r²SCAN on HSE06 geometries gives Ir replacing Al (IrAl) in corundum (Al2O3) (charge +1, spin 1/2, about C3 symmetry, nucleus: Ir with 6 O at 1.97 to 1.99 Å, part of the defect and with the most spin) a net spin within the atom's Voronoi cell of 0.670 electrons.
BEEF-vdW on rev-vdW-DF2 geometries predicts that an ordered monolayer of the sulfonic acid C6H6O3S (R-SO3H → RSO3* + ½ H2, R = phenyl) on unfunctionalized RuAl(110) (remark: not checked against measurements; r2SCAN+rVV10's magnetism here may be an artefact; a small difference, which magnifies errors; at one density or more, a ring has leant over, and binds through its carbons) has a reaction energy per additional molecule as coverage goes from 3.19 to 3.99 nm⁻² (negative if favourable) of -3.2 eV.
rev-vdW-DF2 gives AlClI3 adsorbed on η2-CuAl(001) terminated by Al and Cu (axes b < c < a) a Bader charge on the adsorbate (net) of -1.28 e, a ΔΦ (after minus before adsorption) at one adsorbate per 1.23 nm² of 0.49 eV and a harmonic ν_max of the adsorbate of 297 1/cm.
r²SCAN ΔSCF on HSE06 geometries gives a Si atom (bonded to 3 O at 1.61 to 1.67 Å and 1 Si at 2.47 Å; 1.3 Å from the defect's centre; 5.0 Å into the amorphous SiO2 from the interface) at an O vacancy (charge 0; 4.9 Å into the amorphous SiO2 from the interface) in a stack of monoclinic HfO2(001) on amorphous SiO2 (remark: atoms' shifts narrowly missed their lab check; one small model of the interface; the frozen core made Si's shifts 12% too large in test molecules) a Si 2p core-level shift with respect to the mean binding energy in the interior of a-SiO2 without the defect of -0.85 eV.
rev-vdW-DF2 gives H2O2 adsorbed on the (111) face of iridium after preadsorption of 1.9 C5H4CH3 groups per nm² (surface cell area 1.61 nm²) (remark: this method missed its lab check on clean surfaces; the clean surface's cell may differ in width) a change in adsorption energy relative to the clean surface (positive = weaker binding) of -0.04 eV.
rev-vdW-DF2//r²SCAN+rVV10 gives the reaction Sn* + 4 F* + 3 Hdmae(g) → Sn vacancy + SnF(dmae)3(g) + 3 HF(g) (dmae = 2-dimethylaminoethoxide) at a top Sn atom (originally bonded to 5 O and 1 F) on fluorinated rutile SnO2(110), with 9.3 F per nm² (1.29 nm² cell) (remark: r2SCAN+rVV10 missed its lab check on which materials etch; sensitive to the slab's thickness) an energy of the overall reaction per atom removed of 4.04 eV.
ωB97M-V on a saddle from the learned potential OrbMol-v2 predicts that the gas-phase oxidative addition TaHCp2 + GeH4 → TaH2(GeH3)Cp2 (remark: not checked against measurements; DFT didn't confirm this saddle; strong spin-orbit coupling is left out) has an electronic energy of the transition state for step 2 of 2 with respect to the separated reactants, triplet pathway of 146.2 kJ/mol.
hybrid DFT (HSE06) predicts that Ga-on-Si substitution near the Si3N4/polar Al0.25Ga0.75N interfaces (0.8 Å into the amorphous Si3N4 from interface 2, the N face, (000-1), of Al0.25Ga0.75N against Si3N4, at a site bonded to 4 N) (remark: one site in one model; this method missed its lab check) has an isotropic N-14 hyperfine coupling constant of the atom with the largest spin density, charge state 0 of 35.9 MHz.
DFT (r2SCAN) gives O on N's site with added H near the interface of pseudomorphic Al0.25Ga0.75N on GaN(0001) (3.4 Å into the Al0.25Ga0.75N from interface 1, the Ga face, (0001), of GaN against Al0.25Ga0.75N) (remark: one site in one model; its depth differs with its charge; not checked against measurements) an energy change upon passivation, with atoms supplied by or released as H2 molecules and the Fermi energy at the center of the GaN bandgap (negative when exothermic) of 1.30 eV.
CCSD(T)//ωB97X-D3(BJ) predicts that the abstraction Nb(CH3)3Cl2(g) + Cl(g) → Nb(CH2)(CH3)2Cl2(g) + HCl(g) (remark: the same calculation in ωB97M-V missed its lab check on transition metals' reaction enthalpies; a species has a lower, rearranged form) has a 298 K reaction enthalpy of -21.3 kJ/mol.
rev-vdW-DF2//r²SCAN+rVV10 predicts that the ligand transfer F* + BBr3 → Br* + BFBr2, which hands Br to a top Hf atom (originally bonded to 5 F and 1 O) on a-HfO2 surface, F surface density 6.7 nm⁻² (1.19 nm² surface cell) (remark: r2SCAN+rVV10 missed its lab check on barriers; no saddle was found; one patch of a glass that a learned potential made; the surface is metastable, as it has a lower form) has an Ea from the adsorbed state of 0.64 eV.
ωB97M-V//ωB97X-D3(BJ) predicts that the gas-phase reaction MoCp2 + Si(OH)(CH3)(OSiH3)2 → MoH(OSi(CH3)(OSiH3)2)Cp2 (second reactant: a molecular model of a silanol beside a methyl; surface modeled: a low-k organosilicate) (remark: not checked against measurements) has a Δ‡H at 298 K (triplet PES, referenced to separated reactants) of 82.4 kJ/mol.
DFT (r2SCAN) predicts that the 15 O atoms (those within 4 Å of the defect) at an O vacancy with one H 2.2 Å away (charge -1; as H on metal; the missing O was bonded to 1 In and 2 Ga; the metals nearest to the vacant site are Ga at 1.0 Å, Ga at 1.8 Å, In at 2.7 Å, In at 3.0 Å and Zn at 3.4 Å) in In-Ga-Zn oxide (amorphous, 2:1:1 metal atomic ratio) (remark: not checked against measurements; a learned potential made the glass; metals trap two of the electrons, and in HSE06 such forms are almost never as stable as charge +1; without the cell's charged background, about 0.2 eV higher per unit of positive charge) has a mean O 1s ΔBE (initial state, same atoms, defective minus defect-free) of -0.10 eV.
DFT (r2SCAN) predicts that hexagonal BN in P63mc, hexagonal (wurtzite-type, sheared along [1-100] on (0001) with the remaining stresses relaxed to zero) has a B-N bond length (most elongated bond of this type) under a shear strain of 0% of 1.561 angstrom, a B-N bond length (most elongated bond of this type) under a shear strain of 1.4% of 1.567 angstrom, a B-N bond length (most elongated bond of this type) under a shear strain of 3.5% of 1.576 angstrom, a B-N bond length (most elongated bond of this type) under a shear strain of 7% of 1.593 angstrom, a B-N bond length (most elongated bond of this type) under a shear strain of 10.5% of 1.612 angstrom and a B-N bond length (most elongated bond of this type) under a shear strain of 14% of 1.633 angstrom.
DD-PBE0 on HSE06 geometries predicts that a complex of Ga replacing Mg and Sc replacing Mg (GaMg–ScMg) in periclase (MgO) (charge -1, spin 1/2, about C2v symmetry, nucleus: Mg with 6 O at 2.09 to 2.16 Å, 2.88 Å from the atom with the most spin, mean of 4 alike) (remark: the isotropic part lacks core polarization) has an isotropic part of the ²⁵Mg hyperfine tensor of -0.96 MHz and a b(²⁵Mg) = (A∥ − a)/2 of -0.42 MHz.
hybrid DFT (HSE06) predicts that O vacancy near the amorphous La2O3/amorphous HfO2 interface (4.5 Å from interface 2 in a-La2O3, coordinated by 4 La) (remark: one site in one model; not converged with the cell's size; a lower structure may be missing; this method missed its lab check; includes rebonding) has a Franck–Condon (vertical) transition level from charge +2 to +1, above Ev of a-La2O3 of 4.17 eV, a reorganization energy in the final charge state, q = +2 → +1 of 0.99 eV, a Franck–Condon (vertical) transition level from charge +1 to +2, above Ev of a-La2O3 of 2.27 eV, a reorganization energy in the final charge state, q = +1 → +2 of 0.91 eV and a total mass-weighted displacement, +2/+1 of 5.8 amu^½ Å.
r²SCAN+rVV10 predicts that one CO2 molecule in vitreous GeSe2 (remark: not checked against measurements; a learned potential made the glass; in some cells counted from a lower form of the glass, or the top is approximate, as no saddle converged) has a median Ea for permeation (highest transition state on the easiest route through the glass vs. the free gas, n = 5 cells) of 0.41 eV, an activation energy for permeation with ZPE correction (peak of the most favourable route through the glass, measured from the free gas, median across 5 cells) of 0.44 eV, an activation energy for diffusion, from the most stable site to the top of the easiest path through the glass (median of 5 cells) of 0.83 eV and an E_diff incl. ZPE (top of easiest path through the glass vs. lowest site, median of 5 cells) of 0.84 eV.
harmonic transition-state theory on r²SCAN+rVV10//rev-vdW-DF2 predicts that the reaction H2* → 2 H* on Si-terminated NiSi2(111) precovered with 7.8 H per nm² (surface cell area 1.15 nm²) (remark: the same calculation in rev-vdW-DF2 missed its lab check on clean surfaces' barriers; DFT didn't follow the whole path) has a log10 of the forward rate coefficient in s⁻¹ at 200 °C of -0.2, a log10 of the forward rate coefficient in s⁻¹ at 300 °C of 1.5, a log10 of the forward rate coefficient in s⁻¹ at 400 °C of 2.7, a log10 of the reverse rate coefficient in s⁻¹ per surface site at 300 °C, for unit coverages of the reacting species of 5.4 and a log10(sr) at 300 °C, with sr the reactive sticking coefficient without blocking by the layer of -10.1.
optB88-vdW on rev-vdW-DF2 geometries predicts that an ordered monolayer of the carboxylic acid C19H38O2 (R-COOH → RCOO* + ½ H2, R = octadecyl) on bare (110)-oriented copper surface (remark: not checked against measurements; a thicker slab binds a little more weakly; a small difference, which magnifies errors) has a reaction energy per additional molecule as coverage goes from 3.72 to 4.46 nm⁻² (negative if favourable) of -3.8 eV and a reaction energy per additional molecule as coverage goes from 4.46 to 5.58 nm⁻² (negative if favourable) of -2.9 eV.
r²SCAN+rVV10//rev-vdW-DF2 gives the reaction Mo((CH3)3CN)2(N(CH3)2)2(g) + CH3CH(CH3)OH(g) → Mo(s) + 2 CH3C(CH3)NH(g) + CH3C(CH3)O(g) + 2 CH3NCH2(g) + 2 CH4(g) (remark: this method missed its lab check, putting depositions too far uphill) a ΔEel for the reaction of 2.88 eV, a Gibbs free energy change at 200 °C for gaseous reactants and products each at 1 bar of -1.41 eV, a Gibbs free energy change at 300 °C for gaseous reactants and products each at 1 bar of -2.21 eV and a Gibbs free energy change at 400 °C for gaseous reactants and products each at 1 bar of -3.00 eV.
optB88-vdW//rev-vdW-DF2 gives Al(C2H5)3 on iodine-covered, Al-terminated θ-CuAl2(001) (I coverage 6.2 nm⁻²) (surface cell area 1.46 nm²) (remark: a rough estimate, and no saddle) an adlayer penetration energy, referenced to the gas-phase molecule of 0.93 eV.
r²SCAN+rVV10 on rescaled rev-vdW-DF2 geometries predicts that Ni/Si-terminated NiSi(010) with one Ni atom 1.6 Å below the surface replaced by Ag (indexed with b < a < c) (remark: the same calculation in rev-vdW-DF2 missed its lab check on pure metals; metastable, as the impurity lies lower away from the site) has an Ag-on-Ni substitutional formation energy E_form with chemical potentials from the elemental solids (Ni ferromagnetic) of 2.41 eV and a segregation energy E_seg with respect to the same type of site at a depth of 5.0 Å (negative if this site is favoured) of -0.09 eV.
DFT (r2SCAN) predicts that Cu at a Si site of the coincidence interface joining the (110) face of tetragonal MoSi2 to the (0001) face of β-Si3N4 (solute in place of Si, 1.0 Å away from the interface plane, areal density one solute per 0.53 nm², 3:1 cell matching, rotation angle 29.9°, Si3N4 in-plane strains of 3.1% and 2.8%) (remark: not checked against measurements; an idealized interface, with no sites tried inside the Si3N4) has a segregation energy relative to a substitutional site in bulk MoSi2 (negative = favorable segregation) of 0.22 eV.
PBEsol on r²SCAN geometries predicts that the recoil ejection of SiF2(OH) from the surface of rearranged form of amorphous SiO2 with OH, then modified (added HF: 4.1 per nm²) (kick along the outward normal to the group SiF2(OH) as a whole, which has 1 Si-O bond to the surface and whose Si lies 2.76 Å below the highest atom, 1.45 nm² cell at 0 K) (remark: not checked against measurements; a learned potential made the glass) has a rigid separation energy of neutral SiF2(OH) from the surface (no atoms relaxed) of 7.29 eV.
PBEsol ΔSCF on r²SCAN geometries predicts that a complex of Ge replacing Zr and Hf replacing Zr (GeZr–HfZr) in monoclinic ZrO2 (charge -2, atom: O with 1 Ge at 2.03 Å, 1 Zr at 2.05 Å and 1 Hf at 2.07 Å, 2.0 Å from the defect) (remark: such values missed their lab check) has an oxygen 1s core-electron binding energy minus its value at the same site in the defect-free lattice of -0.36 eV and an O 1s core-level shift with respect to the site-averaged pristine bulk value of -0.58 eV.
r²SCAN+rVV10 predicts that Cu/Pt(111) (single Cu adatom, 0.25 ML N) (remark: the program warned about an electronic state; the added element's arrangement is assumed) has a shortest distance to an N atom at the most stable adsorption site of 1.92 angstrom, a had at the global-minimum site (zero at the clean surface's outermost atom) of 0.82 angstrom, a net atomic charge from Bader analysis at the most stable site of 0.59 e and a size of the adatom's Hirshfeld spin moment at its lowest-energy binding site of 0.00 Bohr magnetons.
CCSD(T)//ωB97X-D3(BJ) predicts that polar dissociation of [MgF2]2(g) into MgF2⁺ and MgF2⁻ by electron impact (remark: not checked against measurements) has a 0 K thermochemical threshold energy of 14.91 eV.
PBE0-D3(BJ)//ωB97X-D3(BJ) gives the gas-phase dissociative electron attachment e⁻ + LaCl3(py) → LaCl2(py)⁻ + Cl (py: pyridine) (remark: not checked against measurements) a 0 K thermochemical threshold energy of 3.20 eV.
TASK on r²SCAN+rVV10 geometries gives (001)-oriented polar orthorhombic ZrO2 (space group Pca2_1) between short-circuited titanium-terminated TiN(111) electrodes (8 cation planes thick, rock-salt TiN strained to fit the film, abrupt single-domain model, polarization counted from cubic fluorite, with 1 O removed for each outermost cation at its top interface, polarized away from the top interface) (remark: not checked against measurements; a band edge is near the Fermi level in r2SCAN+rVV10, so carriers may spill into the film) an out-of-plane electric field in the film (negative when opposite to the polarization) of -6.3 MV/cm.
HISS gives a complex of N replacing O and the H interstitial (N_O–H_i) in monoclinic Ga2O3 (O site in a shell of 3 Ga, mean radius 1.87 Å, charge states +1 and 0 with net moments of 1 μB and 0 μB respectively, the +1 state being metastable) (remark: one charge is never the lowest (negative U); from an extrapolated curve; such barriers missed their lab check, and real ones can be far lower) a Marcus barrier for electron capture in charge state +1 of 1.06 eV.
RPBE predicts that a near-interface Ga dangling bond backed by three N, SiO2 on the polar faces of Al0.25Ga0.75N (0.6 Å into the Al0.25Ga0.75N from interface 1, the metal face, (0001), of Al0.25Ga0.75N against SiO2, total charge 0, reaction: Ga-H + HF → Ga-F + H2) (remark: one path at one site in one model; may include a change elsewhere in the stack; not checked against measurements) has a reaction energy ΔEr with non-interacting reactants and non-interacting products of -0.45 eV.
rev-vdW-DF2 predicts that NO adsorbed on Ru(0001) precovered with 9.8 CO per nm² (1.02 nm² cell) has a smallest bond length between N of the adsorbate and Ru of the surface of 2.06 angstrom and a d_N–O of the adsorbed species of 1.21 angstrom.